{"compound": "Pd3As2S8", "space_group": "P-3m1", "system": "at 600 K", "method": "r2SCAN+rVV10", "heat-carrier mean free path (median) [nm]": 23, "median heat-carrier speed [km/s]": 1.6, "median lifetime of the phonons responsible for heat conduction [ps]": 13}
{"compound": "Na3GaS3", "space_group": "P21/c", "system": "at 300 K", "method": "r2SCAN meta-GGA", "heat-carrier mean free path (median) [nm]": 8.1, "median heat-carrier speed [km/s]": 2.2, "median lifetime of the phonons responsible for heat conduction [ps]": 3.2}
{"compound": "colquiriite-type LiSrAlF6", "system": "at 300 kelvin", "method": "r2SCAN meta-GGA", "heat-carrier mean free path (median) [nm]": 17, "median heat-carrier speed [km/s]": 3.5, "median lifetime of the phonons responsible for heat conduction [ps]": 4.6}
{"compound": "TlErTe2", "space_group": "R-3m", "system": "at 300 K", "method": "r2SCAN+rVV10", "heat-carrier mean free path (median) [nm]": 16, "median heat-carrier speed [km/s]": 1.4, "median lifetime of the phonons responsible for heat conduction [ps]": 11}